Calculated properties

α-cristobalite SiO2(101) with 4.9 single silanols per nm², reaction Fe(CO)5 → Fe(CO)4* + CO (neutral ligand's displacement), 1.63 nm² cell by r2SCAN+rVV10 (remark: not checked against measurements) => energy barrier measured from the adsorbed state 1.65 eV, saddle-point energy relative to the separated reactants 1.12 eV, activation energy of the reverse reaction starting from the adsorbed products 0.39 eV, overall barrier height, largest energy difference between any state and a later, higher one, counting desorption 1.65 eV